{"compound": "Y2O2S", "space_group": "P-3m1", "system": "temperature: 300, grain: 20", "method": "Boltzmann equation in PET-MAD, on a structure that the potential relaxed and DFT didn't", "orientationally averaged κ_ph at room temperature from the BTE with MLIP force constants [W/m·K]": 13.96, "largest principal value of the lattice thermal conductivity tensor at room temperature (machine learning interatomic potential, phonon BTE) [W/m·K]": 15.48, "κ_L along the lowest-κ direction at room temperature (MLIP, BTE) [W/m·K]": 10.92, "highest-to-lowest directional ratio of lattice thermal conductivity κ_l at room temperature obtained by solving the BTE with a machine learning potential (MLP)": 1.42, "average lattice thermal conductivity without isotope scattering at room temperature from the Boltzmann transport equation with a machine-learned interatomic potential [W/m·K]": 14.03, "mean ratio of phonon linewidth to phonon frequency at room temperature from the Boltzmann equation with MLIP force constants [%]": 1.16}
{"compound": "Li3Mn5Ni5Ge5", "space_group": "C2", "method": "r2SCAN", "volume per atom [Å³/atom]": 13.0}
{"compound": "ZrO(SeO3)", "space_group": "Pnma", "method": "r2SCAN", "formation enthalpy [eV per atom]": -2.26}
{"compound": "Cd4As2Br3", "space_group": "Pa-3", "method": "r2SCAN+rVV10", "density ρ [g/cm^3]": 5.54, "E_compound − E_competing phases [meV atom⁻¹]": -11, "energy of cohesion [eV per atom]": 2.38}
{"compound": "Sc6Ir2O", "space_group": "P2_1/c", "method": "r2SCAN", "density ρ [g/cm^3]": 6.65, "E_compound − E_competing phases [meV atom⁻¹]": 35, "energy of cohesion [eV per atom]": 5.88, "DOS at the Fermi level [per eV per atom]": 0.72}
{"compound": "CsGaP2", "space_group": "P2_1", "system": "temperature: 900, bands: hse06, carriers: holes, doping: 19", "method": "phonons at Γ and the response to a field (r2SCAN)", "static permittivity entered in the AMSET transport calculation": 9.4, "effective polar phonon frequency in energy units [meV]": 18}
{"compound": "CuHg2AlTe4", "space_group": "I-42m", "system": "temperature: 600, bands: hse06, carriers: holes, doping: 19", "method": "r2SCAN's bands fitted to HSE06's (with spin-orbit coupling)", "E_CBM − E_VBM of the bands used (HSE06+SOC) [eV]": 0.70}
{"compound": "V3B8", "space_group": "C2/m", "method": "r2SCAN", "volume per atom [Å³/atom]": 7.8}
{"compound": "LiSbSe2", "space_group": "Fd-3m", "method": "r2SCAN", "density ρ [g/cm^3]": 5.12, "E_compound − E_competing phases [meV atom⁻¹]": 19, "energy of cohesion [eV per atom]": 2.99}
{"compound": "AgAuInGaTe3Se", "space_group": "P1", "method": "HSE06", "computed smallest direct gap [eV]": 0.94}
{"compound": "PdSe2", "space_group": "C2/c", "method": "HSE06", "computed smallest direct gap [eV]": 1.02, "density ρ [g/cm^3]": 6.90, "E_compound − E_competing phases [meV atom⁻¹]": 36, "observed": "PdSe2 (distorted pyrite-type orthorhombic, Pbca): density = 6.77 g/cm³"}
{"compound": "CsRbK2Pd2P4", "space_group": "Amm2", "method": "r2SCAN+rVV10", "modulus of rigidity (G) [GPa]": 16, "Young's modulus E [GPa]": 40}